compound & space group & system & functional & result \\
\hline
NaHSe & Cc & - & GGA-PBEsol & mass density 2.342 g cm⁻³; average nearest-neighbour interatomic distance 1.962 angstrom; unit cell dimension a 5.834 angstrom; b-axis lattice constant 6.580 angstrom; unit-cell parameter c 7.633 angstrom; β (conventional cell) 94.74 degrees \\
Ba2Sr4N3H3 & C2/m & +1.5% biaxial strain in the (010) plane & HSE & V/N 21 Å³/atom \\